DFT results

Within MACE-MPA-0 (machine-learned potential), a V_Cl[0] center in Sr₂CuO₂Cl₂ [I4/mmm, tetragonal] (35-atom host supercell, chemical potentials taken from the elemental phases) is found to have a formation energy of 2.8 eV.

Within r2SCAN meta-GGA, a Taᵢ[0] center in TaNb₄VC₃ [P3m1, trigonal] (36-atom host supercell, chemical potentials taken from the elemental phases) (remark: doubtful: a label or description may not fit the structure that was computed) is found to have a formation energy of 7.6 eV.